Calculated properties

ωB97X-D3(BJ) gives gaseous WOCl4(thf)⁻ (doublet, anion of: tetrachlorooxo(tetrahydrofuran)tungsten) a Hirshfeld spin on each Cl of 0.05 and a Hirshfeld spin population on the tetrahydrofuran ligand of 0.01.